With WC, we obtain for a (11-20)-oriented InAl<sub>2</sub>P<sub>3</sub> surface (P3m1) (thickness t = 8.0 Å) (remark: doubtful: it includes the strain energy of another functional's geometry) a surface energy of 0.82 J m⁻².

With PET-OMAD-S (machine-learned potential), we obtain for the (10-10) surface of ScRuGe (P-62m) (5.9 Å film) a surface energy of 2.12 J m⁻².

With PBE, we obtain for a (100)-oriented RuFe<sub>2</sub> surface (Fmmm) (thickness t = 7.2 Å) a net magnetic moment μ of 1.84 μ_B/atom.

Calculations on an ultrathin sheet of HfZrS<sub>4</sub> (P2/m) (1-layer slab) with HSE06@PBE yield a calculated E<sub>g</sub> of 2.05 eV.

With PBE, we obtain for a thin (0001)-oriented layer of metallic lead (film thickness ~12 Å) a work function φ of 3.69 eV.

Calculations on LiAg7 (Fm-3m) with r2SCAN yield a mean density of states in a window of roughly ±0.4 eV centred on E<sub>F</sub> of 0.275 states/eV per atom.

Calculations on a cadmium dopant on an iron site (CdFe) in CrFeO<sub>3</sub> (R-3) (1-in-8 replacement) with optB88-vdW (remark: doubtful: it includes the strain energy of another functional's geometry) yield an energy of substitution of 0.98 eV.

Calculations on Al<sub>6</sub>Ga<sub>2</sub>PAs<sub>7</sub> (Cm) with GFN1-xTB (tight binding) yield a G<sub>VRH</sub> of 29.65 GPa, a Hill-averaged Young's modulus of 77.21 GPa, a highest Γ-point phonon frequency of the simulation cell of 398.7 cm-1, an excess enthalpy over a mechanical mixture of Cm Ga<sub>8</sub>PAs<sub>7</sub> and Cm Al<sub>8</sub>PAs<sub>7</sub> of -22.81 meV/atom, a Poisson's ratio ν<sub>H</sub> in the Hill approximation of 0.302 and a Vickers hardness (empirical model) of 4.477 GPa.